Computed values

| Compound | Space group | System | Functional | Remark | Result |
|---|---|---|---|---|---|
| hafnium silicate | I41/amd, tetragonal | complex of an Al dopant on a Si site and a H interstitial defect, charge -1, spin 1/2, about C1 symmetry, nucleus: O with 1 Al at 1.74 Å and 2 Hf at 2.04 to 2.15 Å, 2.13 Å from the atom with the most spin | hybrid DFT (HSE06) | this charge is never the stable one | net p spin on the atom (in its PAW sphere) 0.045 electrons |
| the reaction Mo(PhEt)2* → Mo(cyclo[C(CHCH3)CHCHCHCHCH])(PhEt)* + H* on Mo(110) precovered with 9.1 CO per nm² | - | 1.75 nm² cell, PhEt: ethylbenzene | harmonic transition-state theory on rev-vdW-DF2 | this method missed its lab check on clean surfaces' barriers; any barrier to entering the layer is left out; may be too fast, as any rise to the separated fragments isn't counted | log10 of the reaction probability per collision from the gas (300 °C, if the layer doesn't block it) 0.0 |
| ordered Hf0.5Zr0.5O2 | Pc, monoclinic | complex of a Mg dopant on a Hf site and a H interstitial defect, total magnetic moment 0 μB for q = +1 and 1 μB for q = 0 | HISS | one charge is never the lowest (negative U); from an extrapolated curve; such values missed their lab check | relaxation energy (charge +1, from the geometry of charge 0) 3.93 eV; relaxation energy (charge 0, from the geometry of charge +1) 4.88 eV |
| Mo-decorated Σ7(321)/[-111] STGB in fcc-Rh | - | substitutional (Rh replaced), solute loading 3.7 atoms per nm² | r2SCAN + Landauer transport | this method missed its lab check on pure metals' clean boundaries; the solute hardly binds there; the solute's site lies off the boundary plane; may not be converged | specific resistance added to the clean boundary's 0.155 fΩ m²; specific resistance 0.658 fΩ m²; mean electron reflection probability 60.4 %; Landauer conductance per area 0.9168 ×10¹⁵ S/m² |
| reaction 4 ZrCpCl3(g) + 6 H2(g) + 2 SiH4(g) → ZrSi2(s) + 3 ZrCl4(g) + 10 C2H4(g) | - | - | rev-vdW-DF2 | this method missed its lab check, putting depositions too far uphill | electronic reaction energy 3.01 eV; reaction free energy with each gas at 1 bar (200 °C) 2.34 eV; reaction free energy with each gas at 1 bar (300 °C) 1.97 eV; reaction free energy with each gas at 1 bar (400 °C) 1.62 eV |
| rutile-type TiO2 with 1 Sc and 1 Sb substituted on the Ti sublattice per 16-formula-unit cell | - | lowest-energy supercell configuration found, free of stress, orthorhombic Fmm2, axes of the undistorted rutile cell, a ≤ b | DFT (PBEsol) | not checked against measurements | lattice constant a 4.613 Å; lattice constant b 4.613 Å; lattice constant c 2.973 Å; volume per formula unit 31.63 Å³; largest deviation of a cell angle from 90° 0.1 degrees |
| gaseous SiMe3(CH2tBu) | - | name: trimethyl(neopentyl)silane | G0W0@ωB97X-D3(BJ)//ωB97X-D3(BJ) | - | binding energy of occupied level 1 (counted from the highest, with levels of like energy grouped) 10.1 eV; binding energy of occupied level 2 (counted from the highest, with levels of like energy grouped) 10.7 eV; binding energy of occupied level 3 (counted from the highest, with levels of like energy grouped) 11.5 eV; binding energy of occupied level 4 (counted from the highest, with levels of like energy grouped) 12.0 eV; binding energy of occupied level 5 (counted from the highest, with levels of like energy grouped) 12.9 eV; binding energy of occupied level 6 (counted from the highest, with levels of like energy grouped) 13.5 eV |
| diamond cubic Si | Fd-3m | Sn on Si's site next to interstitial Cr, charge +1, spin 5/2, about C2v symmetry, nucleus: Si with 3 Si at 2.32 to 2.39 Å, 1 Cr at 2.51 Å and 1 Sn at 2.61 Å, 2.51 Å from the atom with the most spin, mean of 2 alike | DD-PBE0 on HSE06 geometries | the isotropic part lacks core polarization | isotropic ²⁹Si hyperfine coupling a 6.25 MHz; axial ²⁹Si hyperfine coupling b (A∥ = a + 2b) 1.02 MHz |